1. monoclinic BaSrCd2Sb2Br2 (space group P2/m): r2SCAN (remark: doubtful: it includes the strain energy of another functional's geometry) energy relative to the composition-weighted average of SrCdSbBr and BaCdSbBr in their R-3m forms -0.038 meV atom⁻¹
2. monoclinic BaSr3Cd4Sb4Br4 (space group Pm): r2SCAN (remark: doubtful: it includes the strain energy of another functional's geometry) energy relative to the composition-weighted average of SrCdSbBr and BaCdSbBr in their R-3m forms -0.601 meV atom⁻¹